Calculated properties

| crystal | space group | theory | result |
|---|---|---|---|
| Sr5BaS6 | C2/m, #12 | r²SCAN+rVV10 | rms displacement along one axis at 0 K (Ba) 0.038 Å; rms displacement along one axis at 0 K (Sr) 0.043 Å; rms displacement along one axis at 0 K (S) 0.054 Å |
| double perovskite MoZnBa2O6 | - | DFT-r2SCAN | rms displacement along one axis at 0 K (Ba) 0.035 Å; rms displacement along one axis at 0 K (Zn) 0.043 Å; rms displacement along one axis at 0 K (Mo) 0.031 Å; rms displacement along one axis at 0 K (O) 0.059 Å |